Calculated properties

Formula, Case, Method, Remark, Result
α-cristobalite SiO2(101) surface with 4.9 single silanol groups per nm², "band of the O-H stretch of weakly hydrogen-bonded OH bonded to Si (the highest in wavenumber of 3 such; one mode per cell) at the reacting site after the step O-H* + HfCp2Cl2 → O-Hf(C5H5)2Cl* + HCl, 1.6 nm² cell", r2SCAN+rVV10, the product may have lower forms, mean length of the stretching bonds 0.962 Å; Cartesian force constant between the bond's two atoms (along the bond) 49.3 eV/Å²; hydrogen-bond length from H to C 2.52 Å
the reaction SiH2Cl2* → SiHCl2* + H* on Si-terminated tetragonal WSi2(112) precovered with 12.9 O per nm², 1.24 nm² cell, harmonic transition-state theory on RPBE//rev-vdW-DF2, "the surface itself rearranges; the barrier may be too high, as the path starts above the reactants' lowest state; the layer rearranges into a higher form than its reference, and a lower one may exist; may include a further rebuilding of the surface", "log10 of the backward rate constant in s⁻¹ (300 °C, per site at unit coverages) -6.5"